PBEsol predicts that a 5-atom W cluster on bare TiN(111), ending in Ti (lowest form found, unreacted with the surface) (remark: the same calculation in r2SCAN+rVV10 missed its lab check; includes a change of the slab's own moment; the program warned about an electronic state; the slab's magnetism may be an artefact) has an energy gain per atom on clustering of isolated adatoms (positive if clustering is favorable) of 1.32 eV and an energy to remove one atom from the cluster as an isolated adatom of 1.37 eV.
r2SCAN+rVV10 gives Ru 2-mer on clean Si(100) reconstructed p(2×2) with buckled dimers (lowest-energy configuration found, surface reaction allowed) (remark: this method missed its lab check; it reacts with the surface, and a lower structure may well be missing) an energy gain per atom on clustering of isolated adatoms (positive if clustering is favorable) of 0.72 eV, a formation energy per atom with respect to bulk metal of 0.99 eV and an Eb = (E_slab + n E_atom − E_cluster/slab)/n of 5.68 eV.
PBEsol predicts that Sb cluster with 3 atoms on Ti(0001) (lowest-energy geometry found, no chemical reaction with the support) (remark: the same calculation in r2SCAN+rVV10 missed its lab check; the program warned about an electronic state; the slab's magnetism may be an artefact) has an energy gain per atom on clustering of isolated adatoms (positive if clustering is favorable) of 0.00 eV, an energy to remove one atom from the cluster as an isolated adatom of 0.01 eV and an Eb = (E_slab + n E_atom − E_cluster/slab)/n of 4.84 eV.
PBEsol gives graphene-supported Sn_3 cluster (lowest-energy geometry found, no chemical reaction with the support) (remark: the same calculation in r2SCAN+rVV10 missed its lab check) an energy gain per atom on clustering of isolated adatoms (positive if clustering is favorable) of 1.65 eV and an energy to remove one atom from the cluster as an isolated adatom of 2.85 eV.
RPBE gives a 5-atom Sb cluster on Ru(0001) (lowest form found, unreacted with the surface) (remark: the same calculation in r2SCAN+rVV10 missed its lab check) an energy gain per atom on clustering of isolated adatoms (positive if clustering is favorable) of -0.02 eV, an Eb = (E_slab + n E_atom − E_cluster/slab)/n of 3.91 eV and a reaction energy for dissociation into adsorbed fragments of 3 and 2 atoms of -0.23 eV.
rev-vdW-DF2 predicts that a 3-atom Ta cluster on the bare α-Al2O3(0001) surface (lowest-energy geometry found, no chemical reaction with the support) (remark: the same calculation in r2SCAN+rVV10 missed its lab check) has an energy gain per atom on clustering of isolated adatoms (positive if clustering is favorable) of 1.71 eV, an energy to remove one atom from the cluster as an isolated adatom of 3.14 eV, a formation energy per atom with respect to bulk metal of 2.80 eV and an Eb = (E_slab + n E_atom − E_cluster/slab)/n of 5.45 eV.
rev-vdW-DF2 gives a 5-atom Sb cluster on monolayer MoS2 (lowest form found, unreacted with the surface) (remark: the same calculation in r2SCAN+rVV10 missed its lab check) an energy gain per atom on clustering of isolated adatoms (positive if clustering is favorable) of 1.93 eV, an energy to remove one atom from the cluster as an isolated adatom of 1.34 eV, an Eb = (E_slab + n E_atom − E_cluster/slab)/n of 2.43 eV and a reaction energy for dissociation into adsorbed fragments of 3 and 2 atoms of 2.05 eV.
PBEsol gives a 5-atom Ta cluster on bare θ-TaN(0001), ending in Ta (lowest-energy geometry found, no chemical reaction with the support) (remark: the same calculation in r2SCAN+rVV10 missed its lab check) an energy gain per atom on clustering of isolated adatoms (positive if clustering is favorable) of 0.90 eV, an energy to remove one atom from the cluster as an isolated adatom of 1.16 eV, a formation energy per atom with respect to bulk metal of 0.69 eV, an Eb = (E_slab + n E_atom − E_cluster/slab)/n of 8.24 eV and a reaction energy for dissociation into adsorbed fragments of 3 and 2 atoms of 1.10 eV.
HSE06+D3(BJ)//r2SCAN+rVV10 predicts that a 2-atom Ag cluster on bare wurtzite ZnO(10-10) (lowest form found, unreacted with the surface) (remark: the same calculation in r2SCAN+rVV10 missed its lab check) has an energy gain per atom on clustering of isolated adatoms (positive if clustering is favorable) of 0.77 eV, an energy to remove one atom from the cluster as an isolated adatom of 1.53 eV and an Eb = (E_slab + n E_atom − E_cluster/slab)/n of 1.89 eV.
PBEsol predicts that a supported cluster of 2 aluminum atoms on bare β-Si3N4(0001) (lowest-energy geometry found, no chemical reaction with the support) (remark: the same calculation in r2SCAN+rVV10 missed its lab check; the surface is metastable, as it has a lower form) has an energy gain per atom on clustering of isolated adatoms (positive if clustering is favorable) of -0.48 eV, an energy to remove one atom from the cluster as an isolated adatom of -0.96 eV, a formation energy per atom with respect to bulk metal of -0.58 eV and an Eb = (E_slab + n E_atom − E_cluster/slab)/n of 4.39 eV.
r2SCAN+rVV10 predicts that a 6-atom molybdenum nucleus on the clean AlN(10-10) surface (lowest-energy geometry found, no chemical reaction with the support) (remark: this method missed its lab check; a larger cell may hold a lower, longer shape; the flat form isn't level) has an energy gain per atom on clustering of isolated adatoms (positive if clustering is favorable) of 1.87 eV, an energy to remove one atom from the cluster as an isolated adatom of 2.58 eV, a formation energy per atom with respect to bulk metal of 1.93 eV, an Eb = (E_slab + n E_atom − E_cluster/slab)/n of 4.06 eV, a reaction energy for dissociation into adsorbed fragments of 4 and 2 atoms of 2.77 eV and a reaction energy for dissociation into adsorbed fragments of 3 and 3 atoms of 3.09 eV.
r2SCAN+rVV10 predicts that a supported Cu4 cluster on low-cristobalite SiO2(101) covered with OSiMe3 at 2.4 groups/nm² and OH at 2.4 groups/nm² (lowest-energy geometry found, no chemical reaction with the support) (remark: this method missed its lab check; an atom lies within the surface; may include a change of the surface itself; includes the cost of raising sunken adatoms to the surface) has an energy gain per atom on clustering of isolated adatoms (positive if clustering is favorable) of 1.48 eV and an energy to remove one atom from the cluster as an isolated adatom of 2.24 eV.
rev-vdW-DF2 predicts that a 3-atom Ir cluster on bare bixbyite In2O3(111) (lowest-energy configuration found, surface reaction allowed) (remark: the same calculation in r2SCAN+rVV10 missed its lab check; it reacts with the surface, and a lower structure may well be missing) has an energy gain per atom on clustering of isolated adatoms (positive if clustering is favorable) of 0.86 eV, a formation energy per atom with respect to bulk metal of 2.03 eV and an Eb = (E_slab + n E_atom − E_cluster/slab)/n of 5.68 eV.
HSE06+D3(BJ)//r2SCAN+rVV10 gives a 2-atom silver nucleus on the clean GaN(10-10) surface (lowest-energy geometry found, no chemical reaction with the support) (remark: the same calculation in r2SCAN+rVV10 missed its lab check) an energy gain per atom on clustering of isolated adatoms (positive if clustering is favorable) of 0.53 eV, an energy to remove one atom from the cluster as an isolated adatom of 1.06 eV and an Eb = (E_slab + n E_atom − E_cluster/slab)/n of 2.05 eV.
rev-vdW-DF2 gives a 2-atom W cluster on bare MgO(100) (lowest form found, unreacted with the surface) (remark: the same calculation in r2SCAN+rVV10 missed its lab check) an energy gain per atom on clustering of isolated adatoms (positive if clustering is favorable) of 2.11 eV, an energy to remove one atom from the cluster as an isolated adatom of 4.23 eV, a formation energy per atom with respect to bulk metal of 4.95 eV and an Eb = (E_slab + n E_atom − E_cluster/slab)/n of 3.79 eV.
rev-vdW-DF2 predicts that Ti_6 on monolayer h-BN (lowest-energy geometry found, no chemical reaction with the support) (remark: the same calculation in r2SCAN+rVV10 missed its lab check) has an energy gain per atom on clustering of isolated adatoms (positive if clustering is favorable) of 2.42 eV, an energy to remove one atom from the cluster as an isolated adatom of 3.22 eV, a formation energy per atom with respect to bulk metal of 2.03 eV, an Eb = (E_slab + n E_atom − E_cluster/slab)/n of 3.35 eV, a reaction energy for dissociation into adsorbed fragments of 4 and 2 atoms of 3.76 eV and a reaction energy for dissociation into adsorbed fragments of 3 and 3 atoms of 2.93 eV.
r2SCAN+rVV10 predicts that a 3-atom Rh cluster on monolayer 1T-HfS2 (lowest form found, including any reaction with the surface) (remark: this method missed its lab check; it reacts with the surface, and a lower structure may well be missing) has an energy gain per atom on clustering of isolated adatoms (positive if clustering is favorable) of 0.64 eV, a formation energy per atom with respect to bulk metal of 0.95 eV and an Eb = (E_slab + n E_atom − E_cluster/slab)/n of 4.84 eV.
HSE06+D3(BJ)//r2SCAN+rVV10 gives Mn_4 cluster supported on a WS2 monolayer (lowest-energy geometry found, no chemical reaction with the support) (remark: the same calculation in r2SCAN+rVV10 missed its lab check) an energy gain per atom on clustering of isolated adatoms (positive if clustering is favorable) of 0.77 eV and an Eb = (E_slab + n E_atom − E_cluster/slab)/n of 1.21 eV.
r2SCAN+rVV10 predicts that Cu 6-mer on clean Ge(100) reconstructed p(2×2) with buckled dimers (lowest-energy geometry found, no chemical reaction with the support) (remark: this method missed its lab check; an atom lies within the surface; includes the cost of raising sunken adatoms to the surface) has an energy gain per atom on clustering of isolated adatoms (positive if clustering is favorable) of 0.38 eV.
RPBE gives a 4-atom cobalt nucleus on the clean ZrN(100) surface (lowest-energy geometry found, no chemical reaction with the support) (remark: the same calculation in r2SCAN+rVV10 missed its lab check) an energy gain per atom on clustering of isolated adatoms (positive if clustering is favorable) of 0.67 eV, an energy to remove one atom from the cluster as an isolated adatom of 1.27 eV, a formation energy per atom with respect to bulk metal of 1.21 eV, an Eb = (E_slab + n E_atom − E_cluster/slab)/n of 3.14 eV and a reaction energy for dissociation into adsorbed fragments of 2 and 2 atoms of 1.03 eV.
PBEsol gives Al_3 cluster on the clean m-HfO2(-111) surface (lowest-energy geometry found, no chemical reaction with the support) (remark: the same calculation in r2SCAN+rVV10 missed its lab check; rests on an intact structure that is metastable against reacting with the surface) an energy gain per atom on clustering of isolated adatoms (positive if clustering is favorable) of 0.35 eV and an energy to remove one atom from the cluster as an isolated adatom of 0.71 eV.